Computed values

r2SCAN+D3(BJ) predicts that Al6Se5S (Cm, #8) (remark: doubtful) has a mean electron effective mass of 0.47 m_e. rSCAN predicts that hexagonal Na3Sb (P63/mmc) has a mean electron effective mass of 0.11 m_e. GGA-PBEsol gives SeTiO4 (Cmmm) a mean electron effective mass of 0.35 m_e. LDA gives MgCd2Zn3O6 (Cm, #8) ((100) biaxial strain, ε = +2.4%) a mean electron effective mass of 0.11 m_e. GGA-PBEsol gives Au2ZnO4 (I41/amd, #141) a mean electron effective mass of 0.70 m_e. r2SCAN+rVV10 gives hexagonal perovskite CsMgCl3 (under uniaxial strain of -0.75% in the [0001] direction) a mean electron effective mass of 0.37 m_e. PBE+D3(BJ) gives Mo2S3Se (P21/m, #11) (under uniaxial strain of +1% in the [010] direction) (remark: doubtful) a mean electron effective mass of 0.88 m_e. When C (diamond, Fd-3m) at ambient pressure is measured, the electron mass is 0.386 m_e (single crystal, conductivity, time-resolved cyclotron resonance). SCC-DFTB (tight binding) gives C (Fd-3m, #227) (under 4 GPa pressure) a mean electron effective mass of 0.37 m_e. TPSS predicts that monoclinic In2Ge2O7 (under uniaxial strain of -2% in the [010] direction) has a mean electron effective mass of 0.24 m_e. RPBE predicts that RhF3 (R-3c, #167) (remark: doubtful) has a mean electron effective mass of 7.57 m_e. PBEsol+D3(BJ) gives Mg2Cl3Br (P-6m2, #187) a mean electron effective mass of 0.35 m_e. GGA-PBE gives Mg4Ga2O7 (P63/mmc, #194) (under 16 GPa pressure) a mean electron effective mass of 0.33 m_e. r²SCAN gives Mg2SbCl (P3m1) a mean electron effective mass of 0.28 m_e. r²SCAN predicts that ZrGeSi2O8 (C2/m) (+2.4% biaxial strain in the (001) plane, other dimensions held) (remark: doubtful) has a mean electron effective mass of 0.60 m_e. PBE+D3(BJ) gives a sheet of Bi3SbTe6 (-1.5% biaxial strain in its plane) a mean electron effective mass of 0.10 m_e. LAK gives CaPbSn2O6 (Amm2, #38) a mean electron effective mass of 0.29 m_e.